First-principles data

compound; space group; theory; result
LiScPo2; P-3m1; r2SCAN+rVV10 shifted to the HSE06 gap; "refractive index at 589 nm (across c) 4.14; refractive index at 589 nm (along c) 3.75"
Cu2ZrTeSeS; C2/m; r2SCAN shifted to the HSE06 gap; "refractive index at 589 nm (along b) 3.20; refractive index at 589 nm (perpendicular to the bc plane) 3.53; refractive index at 589 nm (along c) 3.71"
FrLa2F7; Cmmm; r2SCAN shifted to the HSE06 gap; "refractive index at 589 nm (along a) 1.51; refractive index at 589 nm (along b) 1.51; refractive index at 589 nm (along c) 1.50"
Mg9Si5; P6_3/m; r2SCAN shifted to the HSE06 gap; "refractive index at 589 nm (across c) 4.89; refractive index at 589 nm (along c) 6.14"
SnV3S6; P6_3/mcm; r2SCAN shifted to the HSE06 gap; "refractive index at 589 nm (across c) 3.38; refractive index at 589 nm (along c) 3.28"
Ni(BF4)F; C2/c; r2SCAN+U shifted to the HSE06 gap; "refractive index at 589 nm (along b) 1.41; refractive index at 589 nm (perpendicular to the bc plane) 1.41; refractive index at 589 nm (along c) 1.44"
Li3CrH7; Cm; r2SCAN shifted to the HSE06 gap; "refractive index at 589 nm (at 8° from a) 1.97; refractive index at 589 nm (along b) 2.04; refractive index at 589 nm (nearly perpendicular to the ab plane) 2.07"
GdBi3O4Cl4; Pmm2; r2SCAN+rVV10 shifted to the HSE06 gap; "refractive index at 589 nm (along a) 2.37; refractive index at 589 nm (along b) 2.38; refractive index at 589 nm (along c) 2.24"
KNa2Pu2O7; Cmcm; r2SCAN shifted to the HSE06 gap; "refractive index at 589 nm (along a) 2.74; refractive index at 589 nm (along b) 2.20; refractive index at 589 nm (along c) 2.55"
YUSe4; C2/m; r2SCAN+rVV10 shifted to the HSE06 gap; "refractive index at 589 nm (at 5° from a) 2.94; refractive index at 589 nm (along b) 3.42; refractive index at 589 nm (nearly perpendicular to the ab plane) 3.66"
Ca6Al3Si8N18; P1; r2SCAN shifted to the HSE06 gap; "refractive index at 589 nm (at 40° from b) 1.87; refractive index at 589 nm (at 23° from c) 2.06; refractive index at 589 nm (at 27° from a) 2.15"
K3Ba2AmO6; C2/m; r2SCAN shifted to the HSE06 gap; "refractive index at 589 nm (nearly perpendicular to the ab plane) 1.87; refractive index at 589 nm (at 4° from a) 1.95; refractive index at 589 nm (along b) 1.95"
CsAgPuBr5; C2/c; r2SCAN+rVV10 shifted to the HSE06 gap; "refractive index at 589 nm (at 11° from a) 1.79; refractive index at 589 nm (at 30° from c) 1.81; refractive index at 589 nm (along b) 1.81"
RbLiUBr6; P-31c; r2SCAN+U shifted to the HSE06 gap; "refractive index at 589 nm (across c) 1.76; refractive index at 589 nm (along c) 1.74"
C15H15N5O4; P-1; r2SCAN+rVV10 shifted to the HSE06 gap; "refractive index at 589 nm (nearly perpendicular to the bc plane) 1.76; refractive index at 589 nm (at 9° from c) 2.61; refractive index at 589 nm (at 38° from b) 5.24"
Pt5In2S6; P2_1/c; r2SCAN shifted to the HSE06 gap; "refractive index at 589 nm (along b) 3.68; refractive index at 589 nm (nearly perpendicular to the ab plane) 3.84; refractive index at 589 nm (at 6° from a) 4.25"